| Formula | Symmetry | System | Theory | Remark | Result |
|---|---|---|---|---|---|
| BiSbSeTe2 | P21/m | - | MACE-MPA-0+D3(BJ) (machine-learned potential) | - | arithmetic mean of the Voigt and Reuss shear moduli 17.75 GPa; E_VRH 45.31 GPa; Poisson's ratio (Hill) 0.277 |
| WVO₄ | #187 | As on the O site (As_O) (next to 3 W), 1 in every 16 substituted | PBE | doubtful: it includes the strain energy of another functional's geometry | substitution energy E_sub 4.2 eV |
| Bi₅SbTe₉ | - | free-standing 2D crystal | r2SCAN+D4 | - | ionisation energy 5.4 eV |
| Be₃ZnSTe₃ | #160 | - | PBEsol+D3(BJ)+U | - | theoretical bandgap 1.6 eV |